Computed values

Task: estimate the DFT-r2SCAN result for a (100)-oriented surface of NbCu2 in I4/mmm (6.8-Å-thick slab).
Answer: average DOS within approximately ±0.2 eV of the Fermi level 0.789 states/eV per atom

Task: estimate the DFT-PBEsol result for a neutral Te vacancy in PdBiTe in P213 (24-atom cell).
Answer: average DOS within approximately ±0.4 eV of the Fermi level 0.449 states/eV per atom

Task: estimate the DFT-PBEsol result for Ir2Si in Pnma.
Answer: enthalpy of formation -0.51 eV per atom

Q: What does DFT-r2SCAN give for substitutional Zn on the Ge site in CoNi5Ge2 in Pbam (1-in-8 replacement)?
A: The cell parameter a is 5.008 angstrom, the b is 10.04 angstrom, the unit-cell edge length c is 3.520 angstrom, the doped-site bond distance d_avg, averaged over the 12 nearest neighbours is 2.507 angstrom and the volumetric strain based on volume per atom is 0.052 %.

Task: estimate the MS-PBEl result for Rh6In3B2Sn2 in P-62m.
Answer: average DOS within approximately ±0.4 eV of the Fermi level 0.350 states/eV per atom

Task: estimate the PET-OMat-S (machine-learned potential) result for CoPd2Al3 in P4/mmm.
Answer: shear modulus (VRH average) 55.83 GPa, VRH-averaged elastic modulus E 149.3 GPa, elastic stiffness c11 195.4 GPa, elastic stiffness c12 122.7 GPa, elastic stiffness c13 138.4 GPa and elastic stiffness c33 188.6 GPa

Q: What does SevenNet-l3i5 (machine-learned potential) give for Ag2In3Bi in Fmm2?
A: The enthalpy of formation is -0.03 eV per atom.

Task: estimate the DFT-r2SCAN result for a (100)-oriented surface of Pt5Ge2 in C2/c (10.7-Å-thick slab).
Answer: mean nearest-neighbour distance 2.442 angstrom, geometric slab thickness excluding atomic radii 8.822 angstrom and shortest interatomic distance d_min 2.431 angstrom